Within B3LYP-D4/C-PCM, the second reaction intermediate for cleaving the Ti–O bond of Ti(OH)<sub>3</sub>–OTi(OH)<sub>3</sub> (a cluster representing TiO<sub>2</sub>) with HF<sub>2</sub>⁻ and NH<sub>4</sub>⁺ in water (3 further explicit waters, etchant at 1 mol/L, its parts already together, a path on which the metal first binds the new group; at this point: with the bond whole and a new group other than water on the metal) is found to have a Ti–O_LG distance (LG: leaving group) of 1.757 angstrom.